rhombohedral Li₃WO₃F₃ (space group R3, no. 146); Hartree-Fock; G_VRH: 28.30 GPa; VRH Young's modulus: 73.97 GPa; elastic stiffness c11: 124.4 GPa; elastic stiffness c12: 46.91 GPa; elastic stiffness c13: 24.61 GPa
rhombohedral CuGaW₂O₆ (space group R3, no. 146), -0.8% biaxial strain in the (0001) plane; DFT-r2SCAN; frequency of the lowest Γ-point optical mode (negative values denote imaginary frequencies): -213.5 cm-1